Calculated properties

We ran r2SCAN on La6CoZn2 in P-62m and found that its La 5d partial density of states at the Fermi level per eV per La atom is 1.21, its La 4f partial density of states at the Fermi level per eV per La atom is 0.12, its Co 3d partial density of states at the Fermi level per eV per Co atom is 0.82 and its Zn 3d partial density of states at the Fermi level per eV per Zn atom is 0.012.
We ran r2SCAN on Sc6Ni2Ga in Immm and found that its Sc 3d partial density of states at the Fermi level per eV per Sc atom is 0.84, its Ni 3d partial density of states at the Fermi level per eV per Ni atom is 0.33, its Ga 4s partial density of states at the Fermi level per eV per Ga atom is 0.013 and its Ga 4p partial density of states at the Fermi level per eV per Ga atom is 0.18.
When HfPdSi in Pnma is calculated with r2SCAN, the Hf 5d partial density of states at the Fermi level per eV per Hf atom is 0.10, the Pd 4d partial density of states at the Fermi level per eV per Pd atom is 0.031 and the Si 3p partial density of states at the Fermi level per eV per Si atom is 0.027.
When Sr4InGa2 in R-3m is calculated with r2SCAN, the Sr 4d partial density of states at the Fermi level per eV per Sr atom is 0.32, the In 5s partial density of states at the Fermi level per eV per In atom is 0.049, the In 5p partial density of states at the Fermi level per eV per In atom is 0.098, the Ga 4s partial density of states at the Fermi level per eV per Ga atom is 0.010 and the Ga 4p partial density of states at the Fermi level per eV per Ga atom is 0.81.